Calculated properties

Q: What does PET-MAD-S 1.6 (machine-learned potential) give for a neutral Nb-on-W antisite in Nb5WC3 (space group P3m1) (36-atom cell, from the pure elements)?
A: The defect formation enthalpy ΔHf is -0.9 eV.

Q: What does SevenNet-0 (machine-learned potential) give for a K_i^× center in KMnSbCl6 (space group P312) (27-atom cell, from the pure elements)?
A: The defect formation enthalpy ΔHf is -2.3 eV.